Simulation summary

At the r²SCAN + T-matrix and Boltzmann transport level, the Zr(Si) defect in 4H-SiC (P63mc) (4H phase, neutral defect at the cubic (k) Si site, averaged over crystal directions) (remark: this method missed its lab check) shows a threshold defect concentration (lowering the lattice thermal conductivity at 300 K by 10%) of 1.4e+18 cm⁻³ and a threshold defect concentration (lowering the lattice thermal conductivity at 300 K by 50%) of 4.7e+19 cm⁻³.